First-principles data

Mg2MnSc2V3O19P4HF (P1) by r²SCAN+U => incompressibility 79 GPa